Calculated properties

Crystal & System & Theory & Remark & Equilibrium trap charge state with E$_F$ at E$_v$ of a-InGaZnO$_4$ [e] & Stable charge state at the CBM of amorphous InGaZnO$_4$ [e] \\
\hline
N-decorated O vacancy near the interface of amorphous SiO$_2$ on amorphous InGaZnO$_4$ (interface model 2) & 1.7 Å into the amorphous SiO2 from interface 1 & HISS & one site in one model; shallow levels aren't counted & 2 & -1 \\